DFT results

compound; system; method; remark; ΔE_removal at the most favorable site found, with any ligands drawn from the surface [eV]
initially clean Si(111)-(2×2) adatom–rest-atom surface after adsorption of 19.5 F atoms per nm²; removal of one surface atom as SiF4(g), 1.53 nm² surface cell; r2SCAN+rVV10; "not checked against measurements; a rebuilt layer, which a real surface needn't reach; an upper bound"; 1.59
H-saturated Ge(110) (one H bonded to each top Ge atom) after 2.2 HCl per nm² have been adsorbed; removal of one surface atom as GeCl2(g), 1.36 nm² surface cell; rev-vdW-DF2//r2SCAN+rVV10; "not checked against measurements; a rebuilt layer, which a real surface needn't reach; an upper bound"; 2.77
GaN(10-10), with one OH on each top Ga and one H on each top N, after adsorbing 4.1 HCl per nm²; removal of one surface atom as NH3(g), 0.99 nm² cell; r2SCAN+rVV10; "not checked against measurements; a rebuilt layer, which a real surface needn't reach; an upper bound"; 1.78